Computed values

Task: estimate the PET-OMAD-S (machine-learned potential) result for Rb₄HCl₃ (Pm3̄m, No. 221).
Answer: incompressibility 16 GPa

Task: estimate the PET-OMAD-S (machine-learned potential) result for Nb4SeS3 (P-6m2).
Answer: incompressibility 164 GPa

Task: estimate the PET-OMat-S+D3(BJ) (machine-learned potential) result for ordered K₀.₅Na₀.₅PbBr₃ (R3, No. 146).
Answer: incompressibility 20 GPa

Q: What does MACE-MPA-0 (machine-learned potential) give for Ti₂TaGe (Fm3̄m, No. 225)?
A: The incompressibility is 191 GPa.

Task: estimate the PBEsol result for ZnGa₂SnN₄ (I4̄, No. 82).
Answer: incompressibility 168 GPa

Q: What does PBEsol give for Al₅NP₃As (R3m, No. 160)?
A: The incompressibility is 91 GPa.

Task: estimate the LDA result for InAl2AsBi2 (P3m1).
Answer: incompressibility 49 GPa

Task: estimate the HSE06 result for Ti2WCu (Fm-3m).
Answer: incompressibility 173 GPa

Q: What does PET-MAD-S 1.6 (machine-learned potential) give for Ba₃PtO₄ (I4/mmm, No. 139)?
A: The incompressibility is 92 GPa.

Q: What does PBEsol give for ordered Cd₀.₂₅Zn₀.₇₅S₀.₆₂₅Se₀.₃₇₅ (P3m1, No. 156)?
A: The incompressibility is 67 GPa.

Q: What does HSE06 give for Ba₂WO₄ (I4/mmm, No. 139)?
A: The incompressibility is 139 GPa.

Task: estimate the PBEsol result for NaBiTi₂O₆ (Pmm2, No. 25) (remark: doubtful: it relaxed to a cell whose proportions differ from the given one's by over 8%).
Answer: incompressibility 85 GPa

Q: What does MACE-MPA-0 (machine-learned potential) give for ordered NaInTe₀.₅Se₁.₅ (C2, No. 5)?
A: The incompressibility is 24 GPa.

Q: What does PET-MAD-S 1.6 (machine-learned potential) give for Zr₆Ti₄AgPd (I4/mmm, No. 139)?
A: The incompressibility is 90 GPa.

Q: What does SevenNet-l3i5 (machine-learned potential) give for Zr₂Cu₃In₂ (R3̄m, No. 166)?
A: The incompressibility is 87 GPa.

Q: What does PET-OMat-S (machine-learned potential) give for SrZn₂AlSi (Imm2, No. 44)?
A: The incompressibility is 57 GPa.

Task: estimate the MACE-MPA-0 (machine-learned potential) result for Cu₂MnSbS₄ (I4̄2m, No. 121).
Answer: incompressibility 58 GPa

Q: What does PBEsol give for Al₂NP (Pmn2₁, No. 31)?
A: The incompressibility is 119 GPa.

Task: estimate the PET-MAD-S 1.6 (machine-learned potential) result for K₅NCl₂ (R3̄m, No. 166).
Answer: incompressibility 16 GPa

Q: What does PET-OMAD-S (machine-learned potential) give for Cu₄TiTe₃S (Cm, No. 8)?
A: The incompressibility is 65 GPa.

Task: estimate the PET-MAD-S 1.6 (machine-learned potential) result for SrHgIn₂Ge (I4mm, No. 107).
Answer: incompressibility 45 GPa

Q: What does PBEsol give for ordered Hg₀.₂₅Mg₀.₇₅Te₀.₅Se₀.₅ (Amm2, No. 38)?
A: The incompressibility is 42 GPa.

Task: estimate the PET-OMat-S (machine-learned potential) result for Co₃PtNi₂ (P3m1, No. 156).
Answer: incompressibility 192 GPa

Task: estimate the HISS result for Ra₂ZnWO₆ (Fm3̄m, No. 225).
Answer: incompressibility 142 GPa